DFT results

GGA-PBEsol predicts that CrF₆Ta (Fm3̄m) (remark: doubtful: two programs disagree under PBEsol) has a magnetization M of 0.5 μB per atom.